DFT results

rev-vdW-DF2 gives a 2D sheet of α-SnSe [Pnma, orthorhombic] (1 layer) a cleavage energy of 0.5 J m-2.

PBEsol gives a germanium dopant on a gallium site in monoclinic BaSbGaS4 [P21/m, monoclinic] (1 in 4) a unit-cell edge length a of 6.699 Å, a b-axis lattice constant of 6.665 Å, a c lattice constant of 8.386 Å, an average nearest-neighbor distance at the 4-coordinate dopant site of 2.217 Å and a relative variation of the volume per atom of -1.049 %.

HISS gives tetragonal CdK2GeO4(100) surface [I-4, tetragonal] (5.9 Å film) an ionization potential of 5.8 eV.

LDA gives a 2D sheet of rhombohedral TaS2H [R3m, rhombohedral] (2 layers) an ionization potential of 6.5 eV.

HSE06 predicts that orthorhombic Sc4CP2(100) surface [Pbam, orthorhombic] (12.9 Å film) (remark: doubtful: it includes the strain energy of another functional's geometry) has a γ_surf of 1.7 J m-2.

HSE06 predicts that the (11-20) surface of HfTi2C2N [P3m1] (7.8 Å film) has a DOS within ~0.2 eV of EF of 0.175 states/eV per atom.

r²SCAN predicts that the neutral actinium vacancy in trigonal FeAcNaH6 [P3m1, trigonal] (54-atom cell) has a mean radial displacement of the defect's first coordination shell (positive outward) of 0.085 Å and a maximum change in position of a host atom of 0.263 Å.

r²SCAN gives the neutral aluminum vacancy (site 5 of 6) in rhombohedral Al6GaSb7 [R3m, rhombohedral] (42-atom cell) a mean radial displacement of the defect's first coordination shell (positive outward) of -0.197 Å and a maximum change in position of a host atom of 0.205 Å.